Calculated properties

PET-MAD-S 1.6 (machine-learned potential) predicts that In2Sb2Se3Te3 (Imm2) (remark: without LO-TO splitting) has a top optical phonon of 145 cm-1.
PET-OMAD-S (machine-learned potential) gives orthorhombic Ca₂LaAuSe₄ (Cmmm) (remark: without LO-TO splitting) a top optical phonon of 238 cm-1.
DFT (PBEsol) gives rhombohedral Sc₄Co₂NiZn (R3̄m) (remark: without LO-TO splitting) a top optical phonon of 269 cm-1.
r2SCAN+D3(BJ) gives triclinic C₂₀H₂₀F₆O₄PS₁₂ (P1̄) (at 6 GPa) (remark: without LO-TO splitting) a top optical phonon of 3227 cm-1.
DFT (PBEsol) predicts that trigonal GaBN₂ (P3m1) (-2% biaxial strain in the (0001) plane) (remark: without LO-TO splitting) has a top optical phonon of 1060 cm-1.
rVV10 predicts that MnRhO4 (P21) (remark: without LO-TO splitting) has a top optical phonon of 551 cm-1.
r2SCAN meta-GGA predicts that tetragonal Ta₄RhSn (I422) (remark: without LO-TO splitting) has a top optical phonon of 293 cm-1.
r2SCAN meta-GGA predicts that trigonal Fe₂Al₃ (P3̄m1) (remark: not the ground state; doubtful; without LO-TO splitting) has a top optical phonon of 398 cm-1.
r2SCAN meta-GGA gives tetragonal Pt₂RhCo₄Ni (P4/mmm) (remark: without LO-TO splitting) a top optical phonon of 254 cm-1.
PET-OMAD-S (machine-learned potential) predicts that hexagonal Nb₄MgC₂As (P6̄m2) (remark: without LO-TO splitting) has a top optical phonon of 628 cm-1.
PET-OMat-S (machine-learned potential) gives monoclinic Zr₄PdSi₄ (C2/m) (remark: without LO-TO splitting) a top optical phonon of 406 cm-1.
DFT-LDA gives cubic LiHfRhGe (F4̄3m) (remark: without LO-TO splitting) a top optical phonon of 420 cm-1.
MACE-MPA-0 (machine-learned potential) gives monoclinic Na₂Co₂TeO₆ (remark: without LO-TO splitting) a top optical phonon of 607 cm-1.
DFT (PBEsol) gives TaAu2 (P6/mmm) (remark: without LO-TO splitting) a top optical phonon of 182 cm-1.
DFT (PBEsol) predicts that rhombohedral IrCu₅ (R32) (remark: without LO-TO splitting) has a top optical phonon of 255 cm-1.
SevenNet-l3i5 (machine-learned potential) gives orthorhombic Hg₆Se₄TeS (C222) (remark: without LO-TO splitting) a top optical phonon of 217 cm-1.
PET-OMat-S+D3(BJ) (machine-learned potential) predicts that monoclinic ZrSn₂S₂Se₄ (Cm) (remark: without LO-TO splitting) has a top optical phonon of 299 cm-1.
PET-OMAD-S (machine-learned potential) predicts that orthorhombic Pb₃Si₆C (Imm2) (remark: without LO-TO splitting) has a top optical phonon of 457 cm-1.
rVV10 gives C5H10N2O6 (P21) (at 8 GPa) (remark: doubtful: the cell isn't fully relaxed; without LO-TO splitting) a top optical phonon of 3548 cm-1.
r2SCAN meta-GGA gives monoclinic Mg₃CdPbSeTe₄ (Cm) (remark: without LO-TO splitting) a top optical phonon of 270 cm-1.
DFT (PBEsol) gives monoclinic Y₂Sn₃Si₂ (C2/m) (remark: without LO-TO splitting) a top optical phonon of 373 cm-1.
PET-MAD-S 1.6 (machine-learned potential) gives monoclinic InAl₄BN₆ (Cm) (remark: without LO-TO splitting) a top optical phonon of 921 cm-1.
HSE06 hybrid DFT gives orthorhombic Ba₃Ni (Cmmm) (remark: without LO-TO splitting) a top optical phonon of 114 cm-1.
DFT (PBEsol) predicts that NaUO4 (R-3m) (+2.4% biaxial strain in the (0001) plane) (remark: without LO-TO splitting) has a top optical phonon of 752 cm-1.